First-principles data

Q: What does SevenNet-l3i5+D3(BJ) (machine-learned potential) give for lead substituting for copper in CuH6N2Br (No. 15) (1 out of 4)?
A: The energy of substitution is -0.1 eV.

Q: What does SevenNet-l3i5 (machine-learned potential) give for zirconium substituting for titanium in Ti2Pd2InGa (No. 187) (1 out of 12)?
A: The energy of substitution is -0.3 eV.

Q: What does r2SCAN+rVV10 give for bismuth substituting for tellurium (site 1 of 2) in NbW3Se6Te2 (No. 156) (1 out of 6)?
A: The energy of substitution is 1.7 eV.

Task: estimate the DFT-PBEsol result for Ge substituting for P in wurtzite InP (P63mc) (1 in 18).
Answer: energy of substitution 1.4 eV

Q: What does MACE-MPA-0 (machine-learned potential) give for cadmium substituting for indium in rock-salt indium arsenide (No. 225) (1 out of 16)?
A: The energy of substitution is 0.3 eV.

Task: estimate the PET-OMat-S (machine-learned potential) result for nickel substituting for copper in YCu3Se3 (No. 148) (1 out of 12).
Answer: energy of substitution 0.4 eV

Q: What does PET-OMat-S (machine-learned potential) give for Cd substituting for Sc in Na3ScF6 (P21/c) (1 in 4)?
A: The energy of substitution is 9.1 eV.

Q: What does DFT-PBEsol give for gold substituting for rhodium (site 1 of 4) in Rh8Pt3 (No. 12) (1 out of 24)?
A: The energy of substitution is 0.6 eV.